Computed values

1. m-zirconium(IV) oxide, Zr interstitial, charge +4, atom: Zr with 7 O at 1.98 to 2.47 Å and 1 Zr at 2.69 Å, part of the defect: PBEsol ΔSCF on r2SCAN geometries (remark: such values missed their lab check, which had only other elements) change in zirconium 3d binding energy from its perfect-crystal value 0.33 eV